LDA run on ZnCd2STe2 [No. 21] (remark: without LO-TO splitting) finished: highest zone-center phonon frequency = 258 cm-1
GGA-PBEsol run on Ge2Sn2S3Se [R3m], +2.25% shear strain between [1-100] and [0001] (remark: without LO-TO splitting) finished: highest zone-center phonon frequency = 245 cm-1
GGA-PBEsol run on NaLi2Ce3S6 [No. 12] finished: formation energy = -1.72 eV/atom
HSEsol run on Ta3Nb4 [I4/mmm], -0.75% biaxial strain in the (110) plane finished: density of states within about 0.2 eV of the Fermi level = 1.104 states/eV per atom, energy relative to the unstrained cell = 0.945 meV/atom, mean in-plane stress, positive in tension = -1.455 GPa